crystal, space group, system, theory, remark, result
Nb6ReAl, "Pm-3, cubic", -, r2SCAN, -, dimensionless electron–phonon coupling λel-ph 0.389; conduction-electron mean free path at 300 K 4.711 nm
W2AgRh, Pmm2, on the lattice of W2IrRh, r2SCAN, -, dimensionless electron–phonon coupling λel-ph 0.502; conduction-electron mean free path at 300 K 5.209 nm
Mo7Ir, "Pm-3, cubic", -, r2SCAN, -, dimensionless electron–phonon coupling λel-ph 0.761; conduction-electron mean free path at 300 K 3.259 nm
TiTaNbRh, "F-43m, cubic", -, r2SCAN, doubtful: two programs disagree under PBEsol, dimensionless electron–phonon coupling λel-ph 0.449
Ca2AuAg, "Fm-3m, cubic", -, r2SCAN, -, dimensionless electron–phonon coupling λel-ph 0.382; conduction-electron mean free path at 300 K 8.707 nm
CsCl-type RuAl, -, -, PBEsol, -, dimensionless electron–phonon coupling λel-ph 0.359; conduction-electron mean free path at 300 K 8.977 nm
L12 NbCo3, -, -, r2SCAN, -, dimensionless electron–phonon coupling λel-ph 0.182; conduction-electron mean free path at 300 K 13.03 nm
SrYIr4, "F-43m, cubic", -, PBEsol, doubtful, dimensionless electron–phonon coupling λel-ph 1.820; conduction-electron mean free path at 300 K 1.359 nm